DFT results

optB88-vdW//rev-vdW-DF2 run on HF* → F* + H* on Si-terminated NbSi2(10-12) (remark: not checked against measurements) finished: reaction energy (each species adsorbed separately) = -1.53 eV
r2SCAN ΔSCF on r2SCAN+rVV10 geometries run on α-cristobalite SiO2(101) surface with 4.9 single silanol groups per nm², surface O atom (bonded to Si, and to Sn of the adsorbate; 0.4 Å below the adsorbate-free surface's top heavy atom) beside the adsorbed product of the step O-Sn(NMe2)3* + O3 → O-Sn(NMe2)2(NMeCH2-OOOH)* (earlier: Sn(NMe2)4 binds at O-H and loses NMe2 as HNMe2), θ = 0.61 nm⁻² (remark: its lab check passed, but had no case like this; the product may have lower forms) finished: core-level O 1s binding energy (from the vacuum level of the adsorbate-free surface, calibrated to one measured line) = 536.97 eV, core-level O 1s binding-energy shift (relative to the substrate's own line) = -1.01 eV, initial-state part of the O 1s shift (relative to the substrate's own line) = -0.33 eV, final-state (screening) part of the O 1s shift (relative to the substrate's own line) = -0.68 eV
ωB97X-D3(BJ) run on the gas-phase oxidative addition Pt(CH3)2(CO)2 + HCl → PtH(CH3)2Cl(CO)2 finished: activation entropy at 298 K and 1 bar (from separated reactants, singlet path) = -145.8 J/(mol K), zero-point contribution to the activation enthalpy (from separated reactants, singlet path) = 2.5 kJ/mol
PBEsol + harmonic transition-state theory on rescaled r2SCAN geometries and vibrations run on orthorhombic titanium disilicide [Fddd, orthorhombic], H interstitial migration, no tunneling, with a the shortest axis and c the longest, in the fastest direction, along [010] (remark: not checked against measurements) finished: log10 of the diffusivity in m²/s (100 °C) = -12.4, log10 of the diffusivity in m²/s (400 °C) = -9.6, log10 of the diffusivity in m²/s (800 °C) = -8.2, activation energy of diffusion (Arrhenius slope at 400 °C) = 0.48 eV, log10 of the diffusion prefactor D0 in m²/s (400 °C) = -6.0
PBE0-D3(BJ) on r2SCAN+rVV10 geometries run on organosilicate glass (SiCOH) with CH2 as a quarter of its bridges (modelled as Si32C16O48H32), reaction Si-C + H2 → Si-H + H-C of one molecule with one Si-C bond, at one 1.88 Å bond picked for a low transition state, with the attacked Si bonded to 1 O and 3 C, and the leaving C to 2 H and 2 Si at angles of 107°, 108° and 117° to the bond (remark: barely checked against measurements; the glass is a bond-switching model; other bonds change too; probably about 0.2 eV too low, to judge by coupled cluster on molecules) finished: transition-state energy (relative to the free gas and the empty glass) = 2.59 eV, activation barrier (from the molecule's lowest state beside the bond) = 2.60 eV
r2SCAN run on bixbyite indium(III) oxide [Ia-3, cubic], Cr-on-In substitution, ground-state structure at each charge state q (remark: not checked against measurements) finished: relaxation volume (charge 0) = -8.5 Å³
r2SCAN+rVV10 on r2SCAN geometries run on extra zinc atom in organosilicate glass (SiCOH) in which every Si bears one methyl group, q = 0, mean over supercells (remark: not checked against measurements; the glass is a bond-switching model; a lower path may be missing) finished: barrier to migrate 10 Å from its lowest site = 1.28 eV
binary-encounter-Bethe (BEB) theory on Hartree-Fock orbitals with an ωB97M-V threshold run on gaseous GaI2, name: gallium diiodide (remark: not checked against measurements) finished: total electron-impact ionization cross section at 70 eV = 13.2 Å², total electron-impact ionization cross section at 100 eV = 12.1 Å², total electron-impact ionization cross section at 200 eV = 8.95 Å², total electron-impact ionization cross section at 500 eV = 5.10 Å², total electron-impact ionization cross section at 1000 eV = 3.10 Å²